First-principles data

crystal  symmetry  method  DOS at E_F [per eV per atom]
Sc4CoCu2Zn  R-3m  r²SCAN  0.63
MnPt₄Cu₃  I4/mmm  r²SCAN  0.41
LaRhPdGa₂  I4̄m2  r²SCAN  0.60
LaPd₂Zn₂  C2/m  r²SCAN  0.53
La₄Pt₂Au₃  P3̄m1  r²SCAN  0.65
Mg₆HgPb₂  P6̄2m  r²SCAN  0.20
Ba₃RuO₆  C2/m  r²SCAN  0.48
AuGeAs₂  I4̄2d  r²SCAN  0.40
Sr₂Rh₄GaSb₃  P4̄m2  r²SCAN  0.67
BaFe₂IrO₆(O₂)  C2/m  r2SCAN+U  0.070
TiTa₅Nb₄  P4/mmm  r²SCAN  1.27
La₃Ag₂Zn₇  R3̄m  r²SCAN  0.56